According to SevenNet-0 (machine-learned potential), Ag substituting for In in Rh7In (Fm-3m) (1 in 4) has a substitution energy of 1.9 eV.
According to mBEEF, lutetium on the scandium site (Lu$_\text{Sc}$) in ScRh$_{4}$ (C2/m, monoclinic) (sublattice concentration 1/6) (remark: doubtful: it includes the strain energy of another functional's geometry) has a substitution energy of 0.5 eV.
According to PET-OMat-S (machine-learned potential), platinum on the nickel site (Pt$_\text{Ni}$) (next to 2 In, 6 Ni and 3 Sb) in Ni$_{6}$In$_{2}$SnSb (P$\bar{6}$m2, hexagonal) (sublattice concentration 1/24) has a substitution energy of 0.4 eV.
According to r2SCAN, Si substituting for P (site 5 of 5) in Ga5AlP5As (P1) (1 in 10) has a substitution energy of 1.6 eV.
At the HSE06 level, gold on the tin site (Au$_\text{Sn}$) in NiAs-type SnCu (P6$_{3}$/mmc, hexagonal) (sublattice concentration 1/16) (remark: doubtful: it includes the strain energy of another functional's geometry) shows a substitution energy of 0.4 eV.
At the PBEsol level, substitutional tin (Sn$_\text{Mg}$) in hcp elemental magnesium (sublattice concentration 1/36) (remark: doubtful) shows a substitution energy of -0.6 eV.
According to HSE06, tin on the copper site (Sn$_\text{Cu}$) in stannite-type Cu$_{2}$HgSiTe$_{4}$ (sublattice concentration 1/8) (remark: doubtful: it includes the strain energy of another functional's geometry) has a substitution energy of 2.3 eV.
At the r2SCAN level, gallium on the silicon site (Ga$_\text{Si}$) in dipalladium silicide (Fm$\bar{3}$m, cubic) (sublattice concentration 1/8) shows a substitution energy of 0.0 eV.
At the HSE06 level, carbon on the nitrogen site (C$_\text{N}$) (site 3 of 3) in WMo$_{4}$N$_{5}$ (P$\bar{6}$m2, hexagonal) (sublattice concentration 1/20) shows a substitution energy of -0.5 eV.
At the r2SCAN level, silver on the palladium site (Ag$_\text{Pd}$) in Sc$_{4}$RhPd$_{2}$Ga (R$\bar{3}$m, rhombohedral) (sublattice concentration 1/8) shows a substitution energy of 1.3 eV.
At the SCAN+rVV10 level, antimony on the selenium site (Sb$_\text{Se}$) (site 3 of 5) in Cd$_{3}$Hg$_{2}$Se$_{5}$ (Cm, monoclinic) (sublattice concentration 1/15) (remark: doubtful: it includes the strain energy of another functional's geometry) shows a substitution energy of 2.0 eV.
According to PET-MAD-S 1.6 (machine-learned potential), As substituting for S in Pt2SSeTe2 (P-3m1) (1 in 6) (remark: doubtful: it includes the strain energy of another functional's geometry) has a substitution energy of -0.3 eV.